At the LDA level, wurtzite GaN with Lu on 41.7% of the cation sites (stress-free, one quasi-random Ga28Lu20N48 cell, single domain) (remark: the same calculation in r2SCAN+rVV10 missed its lab check) shows a piezoelectric coefficient d33 of 20.2 pm/V, a piezoelectric coefficient d31 of -8.2 pm/V, a piezoelectric coefficient d15 of -4.3 pm/V and a piezoelectric strain coefficient d33,f of a laterally clamped film, along c of 9.57 pm/V.